Simulation summary

formula	symmetry	functional	electronic permittivity in r2SCAN
AgCuB2S4	I-4	r2SCAN, on the structure from r2SCANh	7.45
Ca2P2Se6	P21/c	r2SCAN, on the structure from r2SCAN	6.13
Tl$_{2}$SeO$_{4}$	P-3m1, No. 164	r2SCAN, on the structure from r2SCAN+rVV10	4.03
TiZnN$_{2}$	P3m1, No. 156	r2SCAN, on the structure from HSE06	10.62
WO$_{2}$	P2$_{1}$, No. 4	r2SCAN, on the structure from r2SCAN	9.85
Si$_{2}$IBr$_{4}$	P-1, No. 2	r2SCAN, on the structure from r2SCAN+D4	3.45
Cu$_{2}$SiSe$_{3}$	Cmc2$_{1}$, No. 36	r2SCAN, on the structure from HSEsol	9.33
Zn$_{2}$SeS	P6$_{3}$mc, No. 186	r2SCAN, on the structure from r2SCAN	5.88